[phonons at Γ and the response to a field (r2SCAN+rVV10)] BiRbO2 (C2/c): static permittivity, as AMSET was given it = 11.3, polar phonon's effective energy = 43 meV